- ordered Cd0.4Hg0.4Zn0.2S (100) surface (space group Imm2), 8.1 Å slab: GGA-PBEsol surface energy per unit area 0.34 J/m2